DFT results

- Sr₂LaGa₄ (Immm): r2SCAN formation enthalpy -0.62 eV/atom
- KPbCr₂F₉ (Pnma): r2SCAN+U valence-band effective DOS at 300 K 1.2e+21 cm⁻³, ΔE to next VB (same spin) 0.00 eV, E_VBM − E_VBM(opposite spin) 0.02 eV
- Bi₂O₂(SeO₄) (Ccce): r2SCAN energy separation between the two highest valence bands 0.00 eV
- GdSn2 (Cmcm): r2SCAN Fermi-level DOS projected onto Gd 5d orbitals (per eV per Gd atom) 0.46, Fermi-level DOS projected onto Gd 4f orbitals (per eV per Gd atom) 0.030, Fermi-level DOS projected onto Sn 5s orbitals (per eV per Sn atom) 0.033, Fermi-level DOS projected onto Sn 5p orbitals (per eV per Sn atom) 0.28
- Sr₂IrSi₃ (Fmmm): r2SCAN theoretical bandgap energy 0.00 eV
- RbCuInCl6 (C2): r2SCAN+rVV10 magnetic moment at the Cu site 0.59 μB
- ordered Ba₀.₅Ca₀.₅Ga₂ (Immm): r2SCAN G 30.8 GPa, Young's modulus (Y) 75.5 GPa, transverse contraction ratio 0.23, mass per unit volume 4.83 g/cm3, bulk modulus (K) 44.7 GPa, Ranganathan–Ostoja-Starzewski anisotropy index 0.39
- lithium iron(III) diphosphate (C2): r2SCAN+U shortest P–O bond length 1.51 Å, shortest Fe–O bond length 1.96 Å, shortest Li–O bond length 2.08 Å
- La₂MgIr₄Sb₃ (P4̄m2): r2SCAN free-carrier plasma energy without interband screening 3.02 eV, minimum unscreened plasma energy over polarizations 2.66 eV, ħω of the lowest plasmon 15.82 eV, solar absorptance of an opaque sample 50 %, luminous transmittance of a 10 nm thick film 28 %, hyperbolic window width 0.00 eV
- Ce₆Pa₄O₁₉ (Cm): r2SCAN formation enthalpy -3.88 eV/atom
- Ir2HfGa (P4/mmm): r2SCAN ⟨ε2^inter⟩ (800–2500 nm) 13
- Sc₂Pd₂Ge (C2/c): r2SCAN Sc 3d orbital occupancy per atom 1.7, normalized first moment of the occupied Sc 3d projected density of states about EF -2.18 eV, Pd 4d orbital occupancy per atom 9.3, normalized first moment of the occupied Pd 4d projected density of states about EF -3.56 eV, Ge 4s orbital occupancy per atom 1.4, normalized first moment of the occupied Ge 4s projected density of states about EF -9.03 eV